DFT results

Q: What does GFN1-xTB (tight binding) give for B3 aluminium arsenide (ε = +1.6% along [001], all other strain components zero)?
A: The energy relative to the unstrained cell is 1.439 meV/atom and the uniaxial stress, positive in tension is 1.364 GPa.

Task: estimate the PBEsol result for rock-salt sodium bromide (Fm-3m) (+1% uniaxial strain parallel to [001]).
Answer: energy relative to the unstrained cell 0.152 meV/atom and uniaxial stress, positive in tension 0.415 GPa

Task: estimate the rigid-ion Morse (force field) result for Li2O (Fm-3m) (+2.4% biaxial strain in the (111) plane, other dimensions held).
Answer: energy relative to the unstrained cell 8.018 meV/atom and mean in-plane stress, positive in tension 6.074 GPa

Task: estimate the GFN1-xTB (tight binding) result for hcp titanium ((0001)-plane biaxial strain: -1.6%).
Answer: energy relative to the unstrained cell 8.114 meV/atom and mean in-plane stress, positive in tension -4.630 GPa

Q: What does PET-OMAD-S (machine-learned potential) give for hexagonal rhenium diboride (-1% uniaxial strain parallel to [0001])?
A: The energy relative to the unstrained cell is 2.301 meV/atom and the uniaxial stress, positive in tension is -8.400 GPa.

Task: estimate the GFN1-xTB (tight binding) result for trigonal AlInP2 (P3m1) ((0001)-plane biaxial strain: -0.8%).
Answer: energy relative to the unstrained cell 1.334 meV/atom and mean in-plane stress, positive in tension -1.133 GPa

Q: What does revPBE give for cubic metallic silver (Fm-3m) ((001)-plane biaxial strain: -0.75%) (remark: doubtful: the k-mesh, or the interpolation on it, may be too coarse)?
A: The energy relative to the unstrained cell is 0.321 meV/atom and the mean in-plane stress, positive in tension is -0.467 GPa.

Task: estimate the PET-OMAD-S (machine-learned potential) result for Ca2N (R-3m) (-1.5% biaxial strain in the (0001) plane).
Answer: energy relative to the unstrained cell 4.944 meV/atom and mean in-plane stress, positive in tension -2.161 GPa

Q: What does r2SCAN+rVV10 give for rock-salt calcium monoselenide ((001)-plane biaxial strain: +1%)?
A: The energy relative to the unstrained cell is 2.013 meV/atom and the mean in-plane stress, positive in tension is 1.286 GPa.

Task: estimate the non-SCC DFTB (tight binding) result for beta-cristobalite silicon(IV) oxide (I-42d) (-1% uniaxial strain parallel to [001]).
Answer: energy relative to the unstrained cell 0.374 meV/atom and uniaxial stress, positive in tension -0.836 GPa

Task: estimate the PBEsol result for rock-salt strontium monosulfide (ε = +3.6% along [111], all other strain components zero).
Answer: energy relative to the unstrained cell 8.956 meV/atom and uniaxial stress, positive in tension 3.077 GPa

Task: estimate the rSCAN result for cubic dimagnesium silicide (-2.4% uniaxial strain parallel to [111]).
Answer: energy relative to the unstrained cell 4.710 meV/atom and uniaxial stress, positive in tension -3.030 GPa